Computed values

According to HISS, a regular Si atom (as a self-trapping site) near the interface of amorphous HfO2 on amorphous SiO2 (2.2 Å into the amorphous SiO2 from interface 1, at a site bonded to 4 O) (remark: one site in one model; the same calculation in HSE06 missed its lab check) has a (0/-2) charge transition level above the VBM of amorphous HfO$_2$ of 6.34 eV.